compound; symmetry; system; functional; remark; mean distance to the nearest neighbour [Å]; lattice constant a [Å]; mean distance from Li to its 12 nearest neighbours [Å]
tetragonal Li2Cd2Ag; P4/m, No. 83; (1,1) superlattice; DFT (r2SCAN); doubtful; 2.845; 6.846; 2.928